Calculated properties

Crystal & Space group & Case & Functional & Result \\
\hline
SrAuP(001) surface & P2$_1$3 & t$_{film}$ = 9.8 Å & HSEsol & computed bandgap energy 0.6 eV \\
Pt$_2$Ni$_3$Al$_5$(101) surface & P4/mmm & t$_{film}$ = 5.8 Å & r2SCAN & surface energy per unit area 2.1 J/m2 \\
Na$_2$SnI$_3$Cl & Amm2 & - & PET-OMat-S (machine-learned potential) & ΔH$_f$ -1.2 eV per atom \\
Ni$_5$Ge & - & (100)-oriented film, ≈11 Å thick, Ni → Co substitution at the outermost Ni sites & HISS & magnetization M 0.8 μ_B/atom \\